First-principles data

- low-density amorphous InGaZnO₄ (4.75 g/cm³), O atom (bonded to 1 In and 2 Ga at 1.82 to 2.35 Å), defect-free, quenched sample 8: HSE06 on r²SCAN geometries (remark: such values missed their lab check; a learned potential made the glass) nuclear quadrupole coupling constant C_Q of ¹⁷O 4.96 MHz
- amorphous-phase Ga₂O₃, O atom (bonded to 3 Ga; 3.16 Å from the defect) at an O vacancy holding one H (charge +1; as H on metal; the missing O was bonded to 3 Ga; nearest metals Ga at 1.8 Å, Ga at 1.8 Å, Ga at 2.6 Å, Ga at 3.1 Å and Ga at 3.4 Å): r2SCAN meta-GGA (remark: such values missed their lab check; a learned potential made the glass) nuclear quadrupole coupling constant C_Q of ¹⁷O 6.77 MHz, electric-field-gradient (EFG) asymmetry η 0.16
- amorphous 4:2:3 indium-gallium-zinc oxide, O atom (bonded to 2 In, 1 Ga and 1 Zn; 3.61 Å from the defect) at an O vacancy (charge +2; the missing O was bonded to 1 In, 1 Ga and 2 Zn; nearest metals Zn at 2.3 Å, Zn at 2.3 Å, Ga at 2.9 Å, Ga at 3.2 Å and In at 3.7 Å): LAK on r²SCAN geometries (remark: such values missed their lab check; a learned potential made the glass; includes a lasting rearrangement of the glass) nuclear quadrupole coupling constant C_Q of ¹⁷O 3.03 MHz
- amorphous 1:1:2 indium-gallium-zinc oxide, O atom (bonded to 2 In, 1 Ga and 1 Zn at 1.93 to 2.30 Å), defect-free, quenched sample 5: LAK on r²SCAN geometries (remark: such values missed their lab check; a learned potential made the glass) nuclear quadrupole coupling constant C_Q of ¹⁷O -2.06 MHz
- amorphous oxide of In and Ga in the atomic ratio 1:2, O atom (bonded to 2 In and 1 Ga; 2.60 Å from the defect) at an O vacancy (charge +2; the missing O was bonded to 4 In; nearest metals In at 2.0 Å, In at 2.2 Å, In at 2.5 Å, Ga at 3.2 Å and In at 3.5 Å): LAK on r²SCAN geometries (remark: such values missed their lab check; a learned potential made the glass; includes a lasting rearrangement of the glass) nuclear quadrupole coupling constant C_Q of ¹⁷O 4.25 MHz
- amorphous In-Ga oxide (In:Ga = 1:1), O atom (bonded to 2 In and 1 Ga at 1.84 to 2.10 Å), defect-free, quenched sample 3: r²SCAN with semicore states (remark: such values missed their lab check; a learned potential made the glass) nuclear quadrupole coupling constant C_Q of ¹⁷O 5.31 MHz
- amorphous 3:1:2 indium-gallium-zinc oxide, O atom (neighbours Ga at 1.87 Å (which has 4 O), Zn at 1.98 Å (4 O), Zn at 1.99 Å (4 O), In at 2.54 Å (4 O); 3.35 Å from the defect) at an O vacancy (charge 0; the missing O was bonded to 2 In and 1 Ga; nearest metals Ga at 1.5 Å, In at 1.8 Å, In at 2.5 Å, Ga at 3.4 Å and Zn at 3.5 Å): LAK on r²SCAN geometries (remark: such values missed their lab check; a learned potential made the glass; the sign means little, as η is near 1) nuclear quadrupole coupling constant C_Q of ¹⁷O -2.44 MHz, electric-field-gradient (EFG) asymmetry η 0.97